First-principles data

Calculations on BaSr2Sc6Zr6Sb6S3 (Immm) with DFT (PBEsol) yield a net magnetic moment of 0.00 μB per atom. Calculations on CaAl<sub>3</sub> (P6<sub>3</sub>/mmc, hexagonal) with r2SCAN+rVV10 yield a net magnetic moment of 0.00 μB per atom. With r2SCAN meta-GGA, we obtain for LaNiO3 (R-3) a net magnetic moment of 0.00 μB per atom. With HSE06 hybrid DFT, we obtain for CaSn2O5 (Cmcm) a net magnetic moment of 0.00 μB per atom. Calculations on WFeIr<sub>2</sub> (Cmcm, orthorhombic) with r2SCAN meta-GGA yield a net magnetic moment of 0.00 μB per atom. With HSE06 hybrid DFT, we obtain for Bi<sub>2</sub>SnTeO<sub>8</sub> (P-1, triclinic) a net magnetic moment of 0.00 μB per atom. Calculations on Fe<sub>10</sub>Al<sub>6</sub>B (P-31m, trigonal) with r2SCAN meta-GGA yield a net magnetic moment of 1.37 μB per atom. Calculations on Ba<sub>2</sub>ScWO<sub>6</sub> (R-3m, rhombohedral) with r2SCAN+U yield a net magnetic moment of 0.00 μB per atom. Calculations on Ta2RuAu (Pmma) with r2SCAN meta-GGA yield a net magnetic moment of 0.00 μB per atom. Calculations on K<sub>2</sub>HfGeO<sub>5</sub> (Cmcm, orthorhombic) with r2SCAN+rVV10 yield a net magnetic moment of 0.00 μB per atom. With r2SCAN meta-GGA, we obtain for Ru<sub>2</sub>NbSn (I4/mmm, tetragonal) a net magnetic moment of 0.00 μB per atom. Calculations on SbSi6N7 (P31c) with HSE06 hybrid DFT yield a net magnetic moment of 0.00 μB per atom.